Cd4Mg3ZnTe8 (I-4m2) by GGA-PBEsol => hole effective mass (harmonic mean over directions) 0.239 mₑ, CdZnTe2–CdMgTe2 mixing energy (P-4m2 endmembers as reference) 3.784 meV atom⁻¹
trigonal In2AlP2As (P3m1, #156), Ge at the Al position (Ge_{Al}), 1 in 4 by GGA-PBE (remark: doubtful: the moment doesn't fit the electron count, so bands are partly filled on this k-mesh) => net spin magnetisation per cell 0.667 μB, largest atomic spin magnetic moment 0.077 μB
trigonal SiGe (P3m1, #156), In at the Si position (In_{Si}) (site 4 of 6), 1 in 18 by GGA-PBEsol => unit cell dimension a 3.922 Å, c 19.55 Å, mean distance between the dopant and its 4 nearest neighbours 2.560 Å, relative variation of the volume per atom 1.367 %
NbGaC2 (P-3m1), (11-20) surface, 3.5 Å film by GGA-PBEsol => E_vac − E_VBM 4.64 eV